Simulation summary

At the PBEsol level, the band of the O-H stretch of OH bonded to Hf and Si (one mode per cell) at the reacting site before the step Hf-O-H* + Hf(NMe2)4 → Hf-O-Hf(NMe2)3* + HNMe2 (earlier: HfCl4 binds at O-H and loses Cl as HCl, then H2O replaces the grafted group's Cl with OH, releasing HCl (three times)) on α-cristobalite SiO2(101) surface with 4.9 single silanol groups per nm² (A_cell = 1.6 nm²) shows a mean bond length ⟨r⟩ of the stretching bonds of 0.982 Å.